Compound, Symmetry, Theory, Remark, "E_onset (direct absorption, α = 1/μm) [eV]", Calculated absorption onset relative to the band gap [eV], "E_onset (direct absorption, α = 10/μm) [eV]", "Linear absorption coefficient (direct transitions, 589 nm) [per μm]", Ideal PCE at 0.5 μm absorber thickness (direct transitions only) [%]
B2S3, "Cc, no. 9", r2SCAN shifted to the HSE06 gap, -, 3.33, 0.31, 4.06, 0.00, 1.8
C5H6N2NiO6, P-1, r2SCAN+U+rVV10 shifted to the HSE06 gap, -, 5.11, 0.52, 5.34, 0.00, 0.0
Tl2SrP2O6, C2/m, r2SCAN shifted to the HSE06 gap, -, 4.76, 0.21, 5.18, 0.00, 0.0
MgRbH3, "R-3m, no. 166", r2SCAN shifted to the HSE06 gap, -, 4.81, 0.98, 5.61, 0.00, 0.0
CrCoCsCl6, "C2, no. 5", r2SCAN+U+rVV10 shifted to the HSE06 gap, -, 3.89, 0.05, 4.65, 0.00, 0.1
Ti3Cr7La7Ba3O30, "P1, no. 1", r2SCAN+U shifted to the HSE06 gap, -, 3.53, 0.19, 4.05, 0.00, 1.3
C12H17NO4, "P-1, no. 2", r2SCAN+rVV10 shifted to the HSE06 gap, -, 3.32, 0.01, 3.35, 0.00, 2.1
N2H8P2O6F2, "C2/c, no. 15", r2SCAN+rVV10 shifted to the HSE06 gap, -, 8.40, 0.68, 9.49, 0.00, 0.0
SrTmInBr6, P-31c, r2SCAN+rVV10 shifted to the HSE06 gap, 4f levels left out, 4.15, 0.23, 4.37, 0.00, 0.0
PbSr2I6, "C2/m, no. 12", r2SCAN+rVV10 shifted to the HSE06 gap, -, 3.78, 0.16, 4.39, 0.00, 0.3
Mn2GeO4, "Pnma, no. 62", r2SCAN+U shifted to the HSE06 gap, -, 3.45, 0.56, 5.26, 0.00, 1.8
FeMg2Na2H8, "Pbam, no. 55", r2SCAN shifted to the HSE06 gap, -, 4.39, 0.36, 6.23, 0.00, 0.0